{"formula": "CdAl4SbAs2PSe", "sg": "Pm", "xc": "DFT-PBEsol", "directional harmonic mean hole mass ⟨1/m_h*⟩⁻¹ [m₀]": 0.297, "mixing enthalpy with respect to Pm CdAl4SbAs3Se and Pm CdAl4SbP3Se [meV/atom]": -0.578}
{"formula": "LaAgZn2", "sg": "Pnma, No. 62", "case": "(001) face, 5.1-Å-thick slab", "xc": "DFT-HSE06", "remark": "doubtful: it includes the strain energy of another functional's geometry", "specific surface energy [J/m^2]": 0.94}
{"formula": "Ti8Ni2CuAg", "sg": "I4/mmm", "xc": "r2SCAN+rVV10", "electronic density of states near the Fermi level (within about 0.4 eV) [states/eV per atom]": 0.685, "mixing enthalpy with respect to P4/mmm Ti4NiCu and P4/mmm Ti4NiAg [meV/atom]": 12.89}
{"formula": "BeCd2O3", "sg": "Cmc21", "case": "(110) surface, 10.0 Å film", "xc": "HSE12", "ionization potential (IP) [eV]": 6.41}